{"compound": "AgSi2Bi3", "space_group": "Cc, #9", "method": "OFR2", "density of states within about 0.4 eV of the Fermi energy [states/eV per atom]": 0.202}
{"compound": "Li2TlAsI6", "space_group": "R-3", "system": "(10-10) surface, 8.3 Å film", "method": "r²SCAN", "ionization energy [eV]": 6.36}
{"compound": "tetradymite-type Bi2Se2Te", "system": "Br_Se, 1 in every 14 substituted", "method": "r2SCAN+D3(BJ)", "remark": "doubtful", "substitutional energy [eV]": -0.08}
{"compound": "SrNi2Ga2", "space_group": "Cmme", "system": "Pd substituting for Ni (5-fold site), 1 in 12", "method": "r2SCAN+rVV10", "density of states within about 0.4 eV of the Fermi energy [states/eV per atom]": 0.569}